r²SCAN predicts that a single interstitial Re atom in a-Ru37Ta37N26 (atom relaxed after insertion at the largest voids, unweighted mean over sites) (remark: a learned potential made the glass) has a Bader charge of Re at its equilibrium site of 0.27 e, a QTAIM atomic volume of Re at the equilibrium position of 16.2 Å³, a local magnetic moment of Re in the relaxed position of 0 μ_B and a nearest-neighbour distance from Re at its equilibrium position of 2.10 Å.
r2SCAN+rVV10 gives one Re atom on a free-standing GaS monolayer missing one S atom from its upper face (where the adatom comes to rest after approaching the upper face) a Bader charge on the Re atom of -0.04 e, a Hirshfeld atomic spin moment, Re of 2.85 μ_B, a M_tot of 3 μ_B and a shortest rhenium–gallium distance of 2.50 Å.
r²SCAN predicts that vacancy-mediated rhenium diffusion in Al2Pt (space group No. 225) (substitutional on the Al site, paired with V_Al) (remark: a structure wasn't relaxed in its final electronic state) has a Bader charge on Re at the saddle point of 0.01 e, a m_Re at the TS of 1.56 μ_B, a V_rel (saddle point) of -2.0 Å³, a minimum Re-Pt distance at the transition state of 2.50 Å and a minimum Re-Al distance at the transition state of 2.67 Å.
r²SCAN gives rhenium substituting for silicon (Re_Si) in Pd2Si (space group No. 189) (energetically preferred site among the inequivalent ones) a Bader charge on Re of 0.15 e, a Re site moment, m(Re) of 0.89 μ_B, a V_rel of 8.9 Å³, a closest Re-Si contact of 2.39 Å and a closest Re-Pd contact of 2.55 Å.